Ga2Se2Te (I4_1md, No. 109) was studied in AM05, where its hole mass (harmonic mean over directions) equals 0.435 m_e.